First-principles data

Task: estimate the WC result for monoclinic ordered Ta<sub>0.25</sub>Nb<sub>0.75</sub>As in Cm.
Answer: theoretical band gap 0.00 eV

Task: estimate the GFN1-xTB (tight binding) result for rhombohedral B<sub>5</sub>P<sub>2</sub>As<sub>2</sub>Sb in R3m.
Answer: compression modulus 151 GPa

Q: What does HSE06 hybrid DFT give for rhombohedral AlRu<sub>4</sub>Nb<sub>2</sub>Ti in R-3m (-2% biaxial strain in the (0001) plane)?
A: The cell volume per atom is 14.3 Å^3/atom.

Task: estimate the DFT (PBEsol) result for tetragonal SnAg<sub>2</sub>BeSe<sub>4</sub> in I-42m.
Answer: enthalpy of formation -0.31 eV atom⁻¹